First-principles data

DFT (PBEsol) gives the (100) face of Zr2Si (dizirconium silicide) (I4/mcm) (film thickness 13.1 Å) an average nearest-neighbor distance of 2.717 angstrom, a height difference between the highest and lowest nuclei in the film of 11.64 angstrom and a closest atom–atom distance of 2.631 angstrom.
DFT (PBEsol) predicts that the (110) face of GaB2As3 (Cmc21) (film thickness 10.7 Å) has an average nearest-neighbor distance of 2.112 angstrom, a height difference between the highest and lowest nuclei in the film of 9.038 angstrom and a closest atom–atom distance of 1.996 angstrom.
DFT (PBE) gives the (001) face of WGe (P213) (film thickness 10.0 Å) an average nearest-neighbor distance of 2.542 angstrom, a height difference between the highest and lowest nuclei in the film of 9.153 angstrom and a closest atom–atom distance of 2.519 angstrom.
DFT (PBE) gives the (100) face of LaSbTe (P4/nmm) (film thickness 6.6 Å) an average nearest-neighbor distance of 3.151 angstrom, a height difference between the highest and lowest nuclei in the film of 4.480 angstrom and a closest atom–atom distance of 3.097 angstrom.
DFT (PBE) predicts that the (10-10) face of TaCu (R-3m) (film thickness 6.5 Å) has an average nearest-neighbor distance of 2.608 angstrom, a height difference between the highest and lowest nuclei in the film of 4.664 angstrom and a closest atom–atom distance of 2.475 angstrom.
DFT (PBE) predicts that the (010) face of M-yttrium tantalate (film thickness 5.5 Å) has an average nearest-neighbor distance of 1.923 angstrom, a height difference between the highest and lowest nuclei in the film of 4.724 angstrom and a closest atom–atom distance of 1.866 angstrom.
PBE+D3(BJ) gives a sheet of Al2TeSe (R3m) (1 layer) an average nearest-neighbor distance of 2.551 angstrom, a thickness t measured between outermost atomic centres of 5.025 angstrom and a lattice parameter a of 3.900 angstrom.
DFT (PBEsol) predicts that the (10-10) face of Hf3Sb2S3 (P-62m) (film thickness 6.2 Å) has an average nearest-neighbor distance of 2.472 angstrom, a height difference between the highest and lowest nuclei in the film of 4.447 angstrom and a closest atom–atom distance of 2.262 angstrom.
DFT (PBE) gives an isolated sheet of ordered Al0.75Ga0.25N an average nearest-neighbor distance of 1.813 angstrom, a thickness t measured between outermost atomic centres of 0.000 angstrom, a lattice parameter a of 6.302 angstrom, an average bond length from Al to its 3 closest atoms of 1.808 angstrom and an average bond length from Ga to its 3 closest atoms of 1.855 angstrom.
DFT (r2SCAN) gives the (010) face of oP10-chromium tetraboride (film thickness 8.2 Å) an average nearest-neighbor distance of 1.759 angstrom, a height difference between the highest and lowest nuclei in the film of 7.338 angstrom and a closest atom–atom distance of 1.614 angstrom.
DFT (PBE) gives a (110)-oriented slab of SiS2 (silicon disulfide) (approximately 10 Å thick, with Se on the outermost S sites) an average nearest-neighbor distance of 2.133 angstrom, a thickness t measured between outermost atomic centres of 10.15 angstrom and a distance from a substituted site to the nearest host atom in the film of 2.089 angstrom.
DFT (PBE) gives the (010) face of BaPI (Cc) (film thickness 5.1 Å) (remark: doubtful: the cells may differ in a second way, such as a distortion that only some of them made, so their differences needn't come from the stated change) an average nearest-neighbor distance of 2.816 angstrom, a height difference between the highest and lowest nuclei in the film of 4.192 angstrom and a closest atom–atom distance of 2.567 angstrom.
DFT (PBEsol) gives the (110) face of Ti5Te2Se2 (C2/m) (film thickness 10.0 Å) an average nearest-neighbor distance of 2.551 angstrom, a height difference between the highest and lowest nuclei in the film of 8.385 angstrom and a closest atom–atom distance of 2.413 angstrom.
DFT (PBEsol) predicts that the (100) face of Co2ZrSi2 (I4/mmm) (film thickness 3.7 Å) has an average nearest-neighbor distance of 2.303 angstrom, a height difference between the highest and lowest nuclei in the film of 2.440 angstrom and a closest atom–atom distance of 2.206 angstrom.
DFT (PBEsol) gives a (10-10)-oriented slab of MoC (molybdenum monocarbide) (approximately 8 Å thick, with As on the outermost C sites) an average nearest-neighbor distance of 2.190 angstrom, a thickness t measured between outermost atomic centres of 8.128 angstrom and a distance from a substituted site to the nearest host atom in the film of 2.646 angstrom.
rev-vdW-DF2 gives an isolated sheet of GeSb2S2Te2 (R3m) (1L) an average nearest-neighbor distance of 2.827 angstrom, a thickness t measured between outermost atomic centres of 10.19 angstrom and a lattice parameter a of 4.060 angstrom.